| Compound | Space group | System | Functional | Remark | ¹⁷O A-tensor eigenvalue of smallest magnitude [MHz] | ¹⁷O HFC principal value A_ii (second largest in magnitude) [MHz] | Largest-magnitude principal value of the ¹⁷O hyperfine tensor [MHz] | Core correction A_1c to the ¹⁷O Fermi-contact hyperfine coupling [MHz] |
|---|---|---|---|---|---|---|---|---|
| α-quartz silicon dioxide | - | As_Si-P_Si pair, charge +1, spin 1/2, about C1 symmetry, nucleus: O with 1 Si at 1.65 Å and 1 As at 1.72 Å, 1.72 Å from the atom with the most spin | HSE06 | this charge is never the stable one | -39.3 | -39.5 | -66.8 | 5.80 |
| MgO | Fm-3m | vacancy of Mg, charge +1, spin 3/2, about C2v symmetry, nucleus: O with 5 Mg at 2.05 to 2.09 Å, 3.03 Å from the atom with the most spin, mean of 2 alike | HSE06 | HSE06, which gave the structure, may spread the hole too far | 0.07 | 2.65 | -19.4 | 7.28 |
| wurtzite ZnO | P63mc | Ag on Zn's site, charge +1, spin 1, about Cs symmetry, nucleus: O with 3 Zn at 1.95 to 2.00 Å and 1 Ag at 2.09 Å, 2.09 Å from the atom with the most spin, mean of 2 alike | HSE06 | - | -2.02 | 4.87 | -38.4 | 14.2 |
| monoclinic hafnium dioxide | - | Hf_i center, charge +1, spin 1/2, about C1 symmetry, nucleus: O with 4 Hf at 2.11 to 2.25 Å, 2.24 Å from the atom with the most spin | HSE06 | - | -2.35 | -3.12 | -9.03 | 0.81 |
| monoclinic zirconium oxide | P2_1/c | As_Zr center, charge -2, spin 1/2, about C1 symmetry, nucleus: O with 2 Zr at 1.97 to 1.98 Å, 2.61 Å from the atom with the most spin | HSE06 | this charge is never the stable one | -27.5 | -27.7 | -40.9 | 3.12 |
| anatase titania | I4_1/amd | V_Ti center, charge -1, spin 1/2, about Cs symmetry, nucleus: O with 1 O at 1.31 Å and 2 Ti at 2.01 to 2.23 Å, 1.31 Å from the atom with the most spin | HSE06 | this charge is never the stable one; the state is in doubt | 31.1 | 38.0 | -192 | 63.2 |
| InGaZnO4 | P2/m | vacancy of In, Ga and Zn ordered in rows, charge -2, spin 1/2, on the In site with 6 O at a mean 2.19 Å, about Cs symmetry, nucleus: O with 1 Zn at 2.02 Å and 2 In at 2.23 Å, with the most spin | HSE06 | - | 81.9 | 82.8 | -316 | 114 |
| α-aluminium oxide | R-3c | O_i-O_i pair, charge -1, spin 1/2, about C1 symmetry, nucleus: O with 4 Al at 1.81 to 2.03 Å, 4.05 Å from the atom with the most spin | HSE06 | this charge is never the stable one | -18.0 | -18.0 | -37.8 | 4.92 |
| bixbyite indium sesquioxide | - | F_i center, charge 0, spin 1/2, about C1 symmetry, nucleus: O with 4 In at 2.14 to 2.23 Å, 2.67 Å from the atom with the most spin | HSE06 | - | -0.42 | -0.55 | -32.8 | 9.07 |
| beta-silicon nitride | - | Al_Si-O_i pair, charge 0, spin 1/2, about C1 symmetry, nucleus: O with 1 N at 1.44 Å and 1 Al at 1.99 Å, part of the defect and with the most spin | HSE06 | - | 37.4 | 40.1 | -206 | 70.5 |
| sinoite (disilicon dinitride oxide) | - | B_Si-H_i pair, charge -1, spin 1/2, about C1 symmetry, nucleus: O with 1 B at 1.48 Å and 1 Si at 1.60 Å, 2.29 Å from the atom with the most spin | HSE06 | this charge is never the stable one | -14.9 | -15.0 | -36.1 | 5.29 |
| HZO | Pc | Cu_Hf center, polar orthorhombic phase, Hf and Zr in alternate (001) planes, charge 0, spin 3/2, about C1 symmetry, nucleus: O with 1 Cu at 2.03 Å, 1 Hf at 2.36 Å and 1 Zr at 2.37 Å, 2.03 Å from the atom with the most spin | HSE06 | a lower, rearranged state exists | 0.73 | 18.7 | -111 | 41.9 |
| β-Ga2O3 | C2/m | N on O's site next to a vacancy of O, charge 0, spin 1/2, on the O site with 3 Ga at a mean 1.91 Å and the O site with 4 Ga at a mean 2.01 Å, about Cs symmetry, nucleus: O with 3 Ga at 1.84 to 1.95 Å, 3.25 Å from the atom with the most spin, mean of 2 alike | HSE06 | this charge is never the stable one | -11.3 | -11.4 | -17.0 | 1.17 |
| tetragonal germanium oxide | - | F_O-V_Ge pair, charge -2, spin 1/2, about Cs symmetry, nucleus: O with 2 Ge at 1.77 to 1.78 Å, 2.79 Å from the atom with the most spin, mean of 2 alike | HSE06 | - | -3.54 | -3.64 | -13.2 | 2.36 |